DFT results

## Se4 V1 W1, atomically thin sheet, on the lattice of WMoSe4
vdW-DF-C09 results
work function: 5.59 eV

## TaMoTe4, sheet
PBE results
work function: 4.88 eV

## Bi1 Ge1 S4 Sb1, atomically thin sheet, +3.2% biaxial strain in its plane
PW91 results
remark: doubtful
work function: 6.03 eV

## S2 Se2 Sn1 Ti1, atomically thin sheet, +4.5% biaxial strain in its plane
PBE results
work function: 6.10 eV